First-principles data

[PBE0-D4//rev-vdW-DF2] solid Mn2(C4H14NSi2)4 (C4H14NSi2 has SMILES C[SiH](C)[N-][SiH](C)C), molecular crystal, space group P-1, Z = 1 in the primitive cell (remark: the same calculation in rev-vdW-DF2 missed its lab check on differences between like compounds; melting and decomposition are ignored; this method overstates metal-organics' vapor pressures, on average over tenfold; the crystal's bond lengths may be wrong, to judge by measurements; a very soft mode may overstate the entropy and pressure): base-10 logarithm of the vapor pressure in Pa at 25 °C = -5.6, base-10 logarithm of the vapor pressure in Pa at 150 °C = 2.0, base-10 logarithm of the vapor pressure in Pa at 200 °C = 3.9, base-10 logarithm of the vapor pressure in Pa at 250 °C = 5.5, temperature for a sublimation pressure of 1 Torr = 425 K
[rev-vdW-DF2] solid Mg(C8H20N2)(hfac)2 (C8H20N2 has SMILES CCN(CC)CCN(C)C), molecular crystal, space group P21/c, 4 formula units per primitive cell, an ordered model of a disordered crystal (remark: this method missed its lab check on differences between like compounds; melting and decomposition are ignored; this method overstates metal-organics' vapor pressures, on average over tenfold; this functional's sublimation energies depend on the pseudopotentials): base-10 logarithm of the vapor pressure in Pa at 25 °C = -2.0, base-10 logarithm of the vapor pressure in Pa at 50 °C = -0.4, base-10 logarithm of the vapor pressure in Pa at 100 °C = 2.1, base-10 logarithm of the vapor pressure in Pa at 150 °C = 4.0, temperature for a sublimation pressure of 1 Torr = 374 K